Simulation summary

With HSE06+D3, we obtain for monoclinic C₂H₅N₃S₃ (Cc, monoclinic) a D_calc of 1.733 g/cm^3, a mean NN distance of 1.215 Å, an a-axis length of 11.48 Å, a cell length b of 3.903 Å, a length of lattice vector c of 14.33 Å and a lattice parameter β (conventional cell) of 93.27 deg. Calculations on SrCdF4 (Cmcm) with r2SCAN yield a D_calc of 4.396 g/cm^3, a mean NN distance of 2.266 Å, an a-axis length of 4.209 Å and a mean distance between the cadmium site and the 6 closest atoms of 2.224 Å. Calculations on cubic TiMo₄Cu (F4̄3m, cubic) with PBEsol yield a D_calc of 8.597 g/cm^3, a mean NN distance of 2.707 Å, an a-axis length of 7.260 Å and a mean distance between the molybdenum site and the 6 closest atoms of 2.567 Å. With r2SCAN+D3(BJ), we obtain for SnSiN2 (P-6m2) a D_calc of 5.137 g/cm^3, a mean NN distance of 1.954 Å, an a-axis length of 3.385 Å, a length of lattice vector c of 5.695 Å and a mean distance between the tin site and the 3 closest atoms of 1.954 Å. Calculations on tetragonal K₂NiBr₄ (I4/mmm, tetragonal) with r2SCAN yield a D_calc of 3.541 g/cm^3, a mean NN distance of 2.769 Å, an a-axis length of 5.145 Å, a length of lattice vector c of 16.18 Å and an average distance from the Br site to its first coordination shell of 2.568 Å. Calculations on orthorhombic Co₃Cu₃Al₂ (Amm2, orthorhombic) with PBEsol yield a D_calc of 7.730 g/cm^3, a mean NN distance of 2.489 Å, an a-axis length of 4.092 Å, a cell length b of 5.041 Å, a length of lattice vector c of 8.777 Å and a mean distance between the aluminum site and the 12 closest atoms of 2.525 Å. When WAlO4 (C2/m) is measured, the density is 7.69 g/cm³ (single crystal). With r2SCAN, we obtain for WAlO4 (Immm) a D_calc of 7.471 g/cm^3. Calculations on Pt2Ge3Si (Aem2) with r2SCAN yield a D_calc of 10.33 g/cm^3, a mean NN distance of 2.545 Å, an a-axis length of 5.924 Å, a cell length b of 11.65 Å, a length of lattice vector c of 5.929 Å and a mean distance between the platinum site and the 9 closest atoms of 2.635 Å. Calculations on Ni4Cd3Al (I4/mmm) with r2SCAN yield a D_calc of 8.897 g/cm^3, a mean NN distance of 2.595 Å, an a-axis length of 4.185 Å, a length of lattice vector c of 12.77 Å and a mean distance between the nickel site and the 13 closest atoms of 2.758 Å. With PBEsol, we obtain for cubic CsNa₂As (Fm3̄m, cubic) a D_calc of 3.743 g/cm^3, a mean NN distance of 3.319 Å, an a-axis length of 7.665 Å and a mean distance between the arsenic site and the 8 closest atoms of 3.319 Å. As measured, PbO (tetragonal, P4/nmm) has a density of 9.355 g/cm³. With r2SCAN, we obtain for PbO (Pm-3m) a D_calc of 11.51 g/cm^3, a mean NN distance of 2.755 Å, an a-axis length of 3.181 Å and a mean distance between the lead site and the 8 closest atoms of 2.755 Å. Calculations on trigonal PbGe₈Si₃ (P3m1, trigonal) with r2SCAN yield a D_calc of 5.168 g/cm^3, a mean NN distance of 2.445 Å, an a-axis length of 4.020 Å, a length of lattice vector c of 20.03 Å and a mean distance between the lead site and the 4 closest atoms of 2.607 Å. Calculations on cubic Cr₄AgZnTe₈ (F4̄3m, cubic) with r2SCAN yield a D_calc of 6.201 g/cm^3, a mean NN distance of 2.699 Å, an a-axis length of 11.45 Å and a mean distance between the tellurium site and the 4 closest atoms of 2.732 Å. With r2SCAN, we obtain for cubic LaGa₂ (Fd3̄m, cubic) a D_calc of 7.118 g/cm^3, a mean NN distance of 3.006 Å, an a-axis length of 8.039 Å and a mean distance between the gallium site and the 6 closest atoms of 2.842 Å. Calculations on hexagonal CaAu₂Al (P6₃/mmc, hexagonal) with r2SCAN yield a D_calc of 9.185 g/cm^3, a mean NN distance of 2.775 Å, an a-axis length of 4.460 Å, a length of lattice vector c of 9.676 Å and a mean distance between the gold site and the 10 closest atoms of 2.919 Å. Calculations on orthorhombic PbPdPt₂O₆ (Cmmm, orthorhombic) with r2SCAN yield a D_calc of 10.59 g/cm^3, a mean NN distance of 2.063 Å, an a-axis length of 7.367 Å, a cell length b of 10.55 Å, a length of lattice vector c of 3.228 Å and a mean distance between the lead site and the 8 closest atoms of 2.540 Å. Calculations on trigonal BiSb₅Te₉ (P3m1, trigonal) with r2SCAN+D3(BJ) yield a D_calc of 6.579 g/cm^3, a mean NN distance of 3.040 Å, an a-axis length of 4.301 Å, a length of lattice vector c of 30.98 Å and a mean distance between the bismuth site and the 6 closest atoms of 3.143 Å. Calculations on orthorhombic VMnCoNi (Pmmm, orthorhombic) with PBEsol (remark: doubtful) yield a D_calc of 8.565 g/cm^3, a mean NN distance of 2.469 Å, an a-axis length of 3.448 Å, a cell length b of 3.534 Å, a length of lattice vector c of 3.556 Å and a mean distance between the manganese site and the 12 closest atoms of 2.484 Å. Experimentally, YSi2 (phase not stated) has a density of 4.35 g/cm³ (pycnometry). With r2SCAN, we obtain for cubic yttrium disilicide (Fm3̄m, cubic) a D_calc of 3.347 g/cm^3, a mean NN distance of 2.859 Å, an a-axis length of 6.603 Å and a d_min(Y–any atom) of 2.859 Å. With r2SCAN, we obtain for orthorhombic Ta₂W₃Ge (Cmmm, orthorhombic) a D_calc of 16.73 g/cm^3, a mean NN distance of 2.743 Å, an a-axis length of 4.418 Å, a cell length b of 13.30 Å, a length of lattice vector c of 3.331 Å and a mean distance between the germanium site and the 14 closest atoms of 2.937 Å. With r2SCAN, we obtain for hexagonal Hf₄InC₂Bi (P6̄m2, hexagonal) a D_calc of 12.39 g/cm^3, a mean NN distance of 2.487 Å, an a-axis length of 3.368 Å, a length of lattice vector c of 14.48 Å and a mean distance between the bismuth site and the 12 closest atoms of 3.229 Å. With r2SCAN, we obtain for rhombohedral B₇P₄Sb₃ (R3m, rhombohedral) a D_calc of 4.658 g/cm^3, a mean NN distance of 2.026 Å, an a-axis length of 3.436 Å, a length of lattice vector c of 59.07 Å and a mean distance between the boron site and the 4 closest atoms of 2.109 Å. Calculations on K2FeO2F4 (C2/m) with HSE06 yield a D_calc of 3.080 g/cm^3 and a lattice parameter β (conventional cell) of 90.65 deg. Calculations on tetragonal MgPd₅Ag₂ (I4/mmm, tetragonal) with r2SCAN yield a D_calc of 10.28 g/cm^3, a mean NN distance of 2.777 Å, an a-axis length of 3.949 Å, a length of lattice vector c of 16.00 Å and a mean distance between the silver site and the 12 closest atoms of 2.830 Å.